First-principles data

Calculations on the reaction [C2H3O2]* + HfCp(OMe)3 → OMe* + [C2H3O2]Hf(C5H5)(OMe)2* (HfCp(OMe)3 = (cyclopentadienyl)trimethoxohafnium) at a full inhibitor layer of acetic acid (bound by AcOH → C2H3O2* + ½ H2; 7.4 per nm²) on bare W(110) slab (1.48 nm² cell, gas at 10 Pa) with transition-state theory on optB88-vdW//r2SCAN+rVV10 (remark: not checked against measurements; from a constrained structure, not a true saddle; with estimated vibrations) yield a log10 of the rate constant from the adsorbed state in s⁻¹ at 250 °C of -42.7.
With transition-state theory on ωB97M-V//r2SCAN+rVV10, we obtain for the reaction O-[C3H9Si]* + HfCp2Me2 → O-Hf(C5H5)2Me* + [C3H9Si]Me (HfCp2Me2 = bis(cyclopentadienyl)dimethylhafnium) at a full inhibitor layer of (dimethylamino)trimethylsilane (bound by SiMe3(NMe2) + H* → SiC3H9* + C2H7N; 2.5 per nm²), less one molecule per cell, on a-HfO₂ with a surface OH coverage of 6.7 per nm² (1.19 nm² cell, gas at 10 Pa) (remark: not checked against measurements; a higher saddle may lie on the way; an unconfirmed saddle; one patch of a glass that a learned potential made; with estimated vibrations) a log10 of the rate constant from the adsorbed state in s⁻¹ at 250 °C of -20.5.
Calculations on the reaction O-[C3H9Si]* + Ru(EtCp)(dmpd) → O-Ru(EtCp)* + [C3H9Si]dmpd (Ru(EtCp)(dmpd) = (2,4-dimethylpentadienyl)(ethylcyclopentadienyl)ruthenium) at a full inhibitor layer of (dimethylamino)trimethylsilane (bound by SiMe3(NMe2) + H* → SiC3H9* + C2H7N; 2.8 per nm²) on amorphous SiO2 with 4.1 OH per nm² (1.45 nm² cell, gas at 10 Pa) with transition-state theory on ωB97M-V//r2SCAN+rVV10 (remark: not checked against measurements; from a constrained structure, not a true saddle; one patch of a glass that a learned potential made; the slab has a lower form; with estimated vibrations) yield a log10 of the rate constant from the adsorbed state in s⁻¹ at 250 °C of -25.5.
With transition-state theory on rev-vdW-DF2//r2SCAN+rVV10, we obtain for the reaction [C6H3N3]H* + RuO4 → [C6H3N3]ORuO2(OH)* at a full inhibitor layer of benzotriazole (bound by benzotriazole → C6H4N3* + ½ H2; 5.0 per nm²), less one molecule per cell, on bare TiN(100) (1.78 nm² cell, gas at 10 Pa) (remark: not checked against measurements; the adsorbed precursor is ionized, so this holds only at about one per cell; with estimated vibrations) a log10 of the rate constant from the adsorbed state in s⁻¹ at 250 °C of 3.3.
Calculations on the reaction [CHO2]* + Hf(NMe2)4 → NMe2* + [CHO2]Hf(NMe2)3 (Hf(NMe2)4 = tetrakis(dimethylamido)hafnium) at a full inhibitor layer of HCOOH (bound by HCOOH + NH2* → CHO2* + NH3; 4.3 per nm²), less one molecule per cell, on amorphous Si₃N₄ surface with 4.3 NH₂ nm⁻² and 4.3 NH nm⁻² (1.16 nm² cell, gas at 10 Pa) with transition-state theory on ωB97M-V//r2SCAN+rVV10 (remark: not checked against measurements; an unconfirmed saddle; its edge-sharing tetrahedra may be unusually reactive; one patch of a glass that a learned potential made; the slab has a lower form; with estimated vibrations) yield a log10 of the rate constant from the adsorbed state in s⁻¹ at 250 °C of 4.2.
Calculations on the reaction InMe3 → InMe2* + Me* (InMe3 = trimethylindium) on a-Al₂O₃ with a surface OH coverage of 7.2 per nm² (1.11 nm² cell, gas at 10 Pa) with transition-state theory on rev-vdW-DF2//r2SCAN+rVV10 (remark: this method missed its lab check on sticking probabilities; includes a surface proton's move; one patch of a glass that a learned potential made; the slab has a lower form; with estimated vibrations) yield a log10 of the rate constant from the adsorbed state in s⁻¹ at 250 °C of 9.1.
With transition-state theory on rev-vdW-DF2//r2SCAN+rVV10, we obtain for the reaction Ru(tmm)(CO)3 → Ru(tmm)(CO)3* (between the inhibitors; Ru(tmm)(CO)3 = tricarbonyl(trimethylenemethane)ruthenium) at a full inhibitor layer of thiophene (bound by thiophene → C4H4S*; 2.5 per nm²), less one molecule per cell, on bare Ru(0001) (1.57 nm² cell, gas at 10 Pa) (remark: not checked against measurements; from a constrained structure, not a true saddle; the top may be a constrained point on the way into the layer; with estimated vibrations) a log10 of the rate constant from the adsorbed state in s⁻¹ at 250 °C of 10.0.
With transition-state theory on optB88-vdW//r2SCAN+rVV10, we obtain for the reaction Mo(PhEt)2 → Mo(PhEt)* + PhEt* (Mo(PhEt)2 = bis(ethylbenzene)molybdenum) at a full inhibitor layer of butylphosphonic acid (bound by BuPO3H2 → PC4H10O3* + ½ H2; 5.9 per nm²) on bare Mo(110) slab (1.54 nm² cell, gas at 10 Pa) (remark: not checked against measurements; a structure isn't fully relaxed; a surface atom is drawn up, over an unknown barrier; from a constrained structure, not a true saddle; its electronic state is in doubt; with estimated vibrations) a log10 of the rate constant from the adsorbed state in s⁻¹ at 250 °C of -69.7.